Computed values

When cesium sodium hydride (CsNaH2) (C2/c) is calculated with DFT-r2SCAN, the theoretical E_g is 3.46 eV.
We ran DFT-r2SCAN on cesium vanadium bismuth selenide (CsV3Bi4Se) (P6/mmm) (remark: the magnetic order is undecided) and found that its net spin moment is 0.14 μB per atom.
When half-Heusler IrHfSb (F-43m) is calculated with a fit to the RPA's screening (on r²SCAN's bands), the screening parameter μ is 1.41 Å⁻¹.
When lithium strontium phosphide (LiSrP) (P63/mmc) (gap: G0W0, wavelength: 589, thickness: 500) is calculated with r²SCAN with independent particles and G0W0's gap, at long wavelengths, the long-wavelength refractive index (IPA) is 2.53 and the IPA birefringence Δn(0) in the static limit is 0.193.
When lithium perchlorate (P21/m) is calculated with r²SCAN+rVV10, the ρ_calc is 2.50 g/cm³, the energy relative to competing phases is 64 meV per atom and the cohesive energy is 3.07 eV/atom. As measured, LiClO4 (Pnma) has a density of 2.43 g/cm³ (298 K).
We ran DFT-r2SCAN on thallium niobium oxide (TlNbO4) (C2/c) and found that its volume is 12.8 A^3/atom.
We ran DFT-PBE on pertechnetyl fluoride (P21/c) and found that its theoretical E_g is 2.68 eV.
When MnTcI6 (R3) is calculated with r²SCAN+U+rVV10, the site magnetic moment (max.) is 4.57 μB, the μ_0M_s is 0.00 T and the min(E_non-FM) − E_FM is -19 meV per magnetic atom.
We ran r²SCAN+U on VSiF6 (Fm-3m) and found that its volume is 13.3 A^3/atom.
When SrNi2F6 (Fm-3m) is calculated with r²SCAN+U, the volume is 13.7 A^3/atom.
We ran rev-vdW-DF2 on PtSeI (P-1) and found that its heat of formation is -0.17 eV/atom.
When AuLi2SCl (Pnma) is calculated with DFT-HSE06, the theoretical minimum direct band gap is 3.54 eV.
When SrSiO3 (Cm) is calculated with evGW0, the theoretical E_g is 7.82 eV.
We ran PBEsol+DMFT at 600 K on chromium(II) oxide (P42/mmc) (double counting: following, kelvin: 600) and found that its magnetic-ion PDOS normalized to the total DOS at the poorer DMFT gap edge (0 when the gap is absent or determined by a wide band) is 65 % and its DMFT average long-lived local moment per Cr atom is 3.8 μB.
When BABF (P63/m) is calculated with r²SCAN+rVV10, the bulk modulus B_0 is 85 GPa.
When intermetallic Hf2CuZn (Fm-3m) is calculated with DFT-r2SCAN, the volume is 17.3 A^3/atom.